DFT results

Within r2SCAN+rVV10, LiV2O5F (space group Cm) is found to have a volume per atom of 10.8 A^3/atom. hexagonal Eu2SnCl6 (space group P-62m, No. 189) was studied in r2SCAN+rVV10, where its volume per atom equals 24.1 A^3/atom. trigonal TlPt2S3 (space group P-3m1, No. 164) was studied in r2SCAN+rVV10, where its volume per atom equals 21.3 A^3/atom. hexagonal Tl3OBr (space group P63/mmc, No. 194) was studied in r2SCAN+rVV10, where its volume per atom equals 26.5 A^3/atom. monoclinic SnO(SO4) (space group C2/c, No. 15) was studied in r2SCAN+rVV10, where its volume per atom equals 12.9 A^3/atom. tetragonal Rh5GaSn2 (space group I4/mcm, No. 140) (ISPIN = 1) was studied in DFT-r2SCAN, where its volume per atom equals 15.6 A^3/atom. rhombohedral KSb(BF4)F3 (space group R3m, No. 160) was studied in r2SCAN+rVV10, where its volume per atom equals 16.4 A^3/atom. ZrBeGa (space group P-6m2) was studied in DFT-PBEsol, where its volume per atom equals 15.0 A^3/atom. tetragonal LiTeI (space group P41, No. 76) was studied in r2SCAN+rVV10, where its volume per atom equals 33.8 A^3/atom. Within DFT-r2SCAN, K2BaBiH (space group P4/mmm) is found to have a volume per atom of 32.5 A^3/atom. orthorhombic Be2Os(CN)6 (space group Immm, No. 71) was studied in r2SCAN+rVV10, where its volume per atom equals 18.7 A^3/atom. Within DFT-r2SCAN, monoclinic YNb3O6 (space group C2/m, No. 12) is found to have a volume per atom of 12.9 A^3/atom. RbLa2CuTeS3 (space group Cmcm) was studied in DFT-r2SCAN, where its volume per atom equals 29.3 A^3/atom. Within DFT-r2SCAN, tetragonal PbThO3 (space group P4/mmm, No. 123) is found to have a volume per atom of 16.3 A^3/atom. Within DFT-r2SCAN, Ba3Ir4 (space group Immm) is found to have a volume per atom of 28.6 A^3/atom. La3NiN (space group Cmcm) was studied in DFT-r2SCAN, where its volume per atom equals 23.8 A^3/atom. cubic YbPd3S4 (space group Pm-3n, No. 223) was studied in DFT-r2SCAN, where its volume per atom equals 18.4 A^3/atom. Within r2SCAN+rVV10, cubic Fr2NaInI6 (space group Fm-3m, No. 225) is found to have a volume per atom of 43.1 A^3/atom. NaSiO (space group P-3m1) was studied in DFT-r2SCAN, where its volume per atom equals 15.4 A^3/atom. Within r2SCAN+rVV10, trigonal KLiGa2Sb2 (space group P3m1, No. 156) is found to have a volume per atom of 26.6 A^3/atom. Within r2SCAN+rVV10, orthorhombic CsIO2F2 (space group Pca21, No. 29) is found to have a volume per atom of 19.8 A^3/atom. Within r2SCAN+rVV10, YThTe4I (space group Amm2) is found to have a volume per atom of 34.6 A^3/atom. Within DFT-HSE06, monoclinic LiCo2O4 (space group P2/m, No. 10) is found to have a volume per atom of 9.2 A^3/atom. orthorhombic KBaInAs2 (space group Cmc21, No. 36) was studied in DFT-HSE06, where its volume per atom equals 31.7 A^3/atom.